{"compound": "hydroxylated α-cristobalite SiO2(101) (single silanols, 4.9 OH/nm²)", "system": "band of the O-H stretch of hydrogen-bonded OH bonded to Hf and Si (one mode per cell) at the reacting site before the step O-HfCl3* + MeOH → O-HfCl2(OMe)* + HCl (earlier: HfCl4 binds at O-H and loses Cl as HCl), 1.6 nm² cell", "method": "GGA-PBEsol", "mean length of the stretching bonds [Å]": 0.998}